## neutral Hf atom interacting with a neutral Hg atom in vacuum, lowest-lying electronic state obtained
scalar-relativistic r²SCAN results
HOMO energy at 1 Å: -4.12 eV
HOMO energy at 1.1 Å: -4.41 eV
HOMO energy at 1.2 Å: -4.65 eV
HOMO energy at 1.3 Å: -4.81 eV
HOMO energy at 1.4 Å: -4.60 eV
HOMO energy at 1.5 Å: -4.31 eV